Simulation summary

Compound	Symmetry	System	Functional	Density of states within about 0.2 eV of the Fermi level [states/eV per atom]
monoclinic Sr2Ga3Al5	P2, #3	under 3 GPa	PBE+D3(BJ)	0.223